B3LYP gives As at the Se position (As_{Se}) (next to 1 Hg and 3 Mg) in MgHgSe₂ [R3m] (25% As substitution) (remark: doubtful) a total spin moment ms of the cell of 0.000 μ_B and a largest on-site spin moment of 0.000 μ_B.
PBE gives Ga substituting for Ge in beta-Ge3N4 [P63/m] (1 in 12) (remark: doubtful: the moment doesn't fit the electron count, so bands are partly filled on this k-mesh) a total spin moment ms of the cell of 0.851 μ_B and a largest on-site spin moment of 0.177 μ_B.
PBE+D3 gives a neutral vacant Sb site (Va_{Sb}) (next to 2 Al and 2 In) in InGaAl₂Sb₄ [Pmm2] (32 atoms per supercell) (remark: doubtful: the moment doesn't fit the electron count, so bands are partly filled on this k-mesh) a total spin moment ms of the cell of 0.852 μ_B and a largest on-site spin moment of 0.263 μ_B.
PBE0 predicts that a neutral vacant Mg site (Va_{Mg}) (site 2 of 3) in Mg₅CdO₆ [C2/m] (24 atoms per supercell) has a total spin moment ms of the cell of 2 μ_B and a largest on-site spin moment of 0.244 μ_B.
MS2 predicts that a neutral vacant Ga site (Va_{Ga}) (site 4 of 4) in Ga₂AlN₃ [Cm] (24 atoms per supercell) has a total spin moment ms of the cell of 3 μ_B and a largest on-site spin moment of 0.258 μ_B.
PBEsol gives a neutral vacant Ti site (Va_{Ti}) (site 1 of 2) in BaSrTi₂O₆ (BST50) [P4mm] (30 atoms per supercell) a total spin moment ms of the cell of 3.997 μ_B and a largest on-site spin moment of 0.562 μ_B.
r2SCAN predicts that Ga at the Ge position (Ga_{Ge}) in GeSiS₄ [I-4] (1 of 5 replaced) (remark: doubtful) has a total spin moment ms of the cell of 0.955 μ_B.
PBE predicts that a neutral vacant N site (Va_{N}) in w-boron nitride [P6₃mc] (biaxially strained by +1.5% in the (0001) plane, cell of 36 atoms) has a total spin moment ms of the cell of 1 μ_B and a largest on-site spin moment of 0.052 μ_B.
PBE predicts that Fe at the Ga position (Fe_{Ga}) in In₂GaAlN₄ [P2₁] (1 of 4 replaced) has a total spin moment ms of the cell of 5 μ_B and a largest on-site spin moment of 3.773 μ_B.
PBE+D3(BJ) gives In substituting for Pb (site 3 of 3) in ZnPb3O4 [P4mm] (16.7% In) a total spin moment ms of the cell of 1 μ_B and a largest on-site spin moment of 0.262 μ_B.
r2SCAN gives a neutral Sb vacancy in CoSb3 [Im-3] (32-atom cell) a total spin moment ms of the cell of 1 μ_B and a largest on-site spin moment of 0.754 μ_B.
PBEsol predicts that S at the N position (S_{N}) in GaAl₃N₄ [P-43m] (1 of 16 replaced) (remark: doubtful) has a total spin moment ms of the cell of 0.307 μ_B and a largest on-site spin moment of 0.002 μ_B.
PBEsol predicts that Al at the Si position (Al_{Si}) in Mg₂SnSiN₄ [I-4] (1 of 4 replaced) has a total spin moment ms of the cell of 0.991 μ_B and a largest on-site spin moment of 0.077 μ_B.
PBE gives Ba at the La position (Ba_{La}) in LaAgO₂ [R-3m] (1 of 7 replaced) a total spin moment ms of the cell of 0.992 μ_B and a largest on-site spin moment of 0.055 μ_B.
PBEsol+D3 predicts that Ag at the Sr position (Ag_{Sr}) in SrMgSe₂ [R-3m] (in-plane biaxial strain of -1.5%, (0001) orientation (pseudocubic {111}), 1-in-7 substitution) (remark: doubtful) has a total spin moment ms of the cell of 0.036 μ_B and a largest on-site spin moment of 0.005 μ_B.
PBEsol predicts that Al substituting for Si in β-Y2Si2O7 [C2/m] (1 in 6) has a total spin moment ms of the cell of 1 μ_B and a largest on-site spin moment of 0.316 μ_B.
PBE predicts that a neutral vacant H site (Va_{H}) in MgH₄O₂Cl₂ [C2/m] (36 atoms per supercell) has a total spin moment ms of the cell of 1 μ_B and a largest on-site spin moment of 0.554 μ_B.
r2SCAN gives a neutral vacant P site (Va_{P}) in Al₃PAs₂ [P3m1] (54 atoms per supercell) (remark: doubtful) a total spin moment ms of the cell of 0.500 μ_B and a largest on-site spin moment of 0.036 μ_B.
LDA predicts that a neutral vacant Sn site (Va_{Sn}) in VSnO₄ [Cmmm] (24 atoms per supercell) has a total spin moment ms of the cell of 0.000 μ_B and a largest on-site spin moment of 0.001 μ_B.
LDA gives a neutral Na vacancy in NaCrSe2 [R-3m] (28-atom cell) a total spin moment ms of the cell of 20 μ_B and a largest on-site spin moment of 3.273 μ_B.
HSE06 gives a neutral vacant N site (Va_{N}) (site 5 of 8) in GeSi₅N₈ [Pm] (28 atoms per supercell) (remark: doubtful) a total spin moment ms of the cell of 0.012 μ_B and a largest on-site spin moment of 0.001 μ_B.
LDA+U predicts that Pd at the Co position (Pd_{Co}) in Mg₂CoO₄ [Fd-3m] (1 of 4 replaced) (remark: doubtful) has a total spin moment ms of the cell of 7 μ_B and a largest on-site spin moment of 3.122 μ_B.
PBEsol predicts that a neutral vacant Hf site (Va_{Hf}) (site 2 of 2) in Hf₂ZrSnO₈ [Pmmm] (24 atoms per supercell) has a total spin moment ms of the cell of 3.999 μ_B and a largest on-site spin moment of 0.627 μ_B.
r2SCAN predicts that Hg at the B position (Hg_{B}) (site 4 of 4) in B₆P₅N [Cm] (1 of 24 replaced) has a total spin moment ms of the cell of 0.924 μ_B and a largest on-site spin moment of 0.173 μ_B.
PBEsol gives a neutral As vacancy in In2PAs [P-4m2] (32-atom cell) (remark: doubtful) a total spin moment ms of the cell of 0.243 μ_B and a largest on-site spin moment of 0.008 μ_B.
PBE gives Bi at the Te position (Bi_{Te}) (site 2 of 3) in Mo₂SeTe₃ [P3m1] (16.7% Bi substitution) (remark: doubtful) a total spin moment ms of the cell of 0.119 μ_B and a largest on-site spin moment of 0.082 μ_B.
PBE predicts that Zn at the Al position (Zn_{Al}) in RuCuAl [F-43m] (1 of 8 replaced) (remark: doubtful) has a total spin moment ms of the cell of 0.011 μ_B and a largest on-site spin moment of 0.001 μ_B.
PBEsol gives In at the Sn position (In_{Sn}) (site 2 of 2) in MgZnSn₂O₆ [R3] (1 of 8 replaced) a total spin moment ms of the cell of 0.998 μ_B and a largest on-site spin moment of 0.073 μ_B.
HSE06 gives the neutral Se self-interstitial (Seᵢ) in rhombohedral chromium(III) selenide (30 atoms per supercell) a total spin moment ms of the cell of 36 μ_B and a largest on-site spin moment of 3.347 μ_B.
PBEsol gives Sr at the Cs position (Sr_{Cs}) in CsMnI₃ (cesium manganese iodide) [P6₃/mmc] (1 of 6 replaced) (remark: doubtful) a total spin moment ms of the cell of 0.065 μ_B and a largest on-site spin moment of 4.254 μ_B.
r2SCAN predicts that a neutral P vacancy in AlPO4 [I-4] (under -1% of biaxial strain in the (001) plane, 48-atom cell) has a total spin moment ms of the cell of 5 μ_B and a largest on-site spin moment of 1.066 μ_B.
WC predicts that C substituting for N (next to 1 Al and 3 Ga) in InGaAlN3 [P3m1] (16.7% C) (remark: doubtful) has a total spin moment ms of the cell of 0.161 μ_B and a largest on-site spin moment of 0.058 μ_B.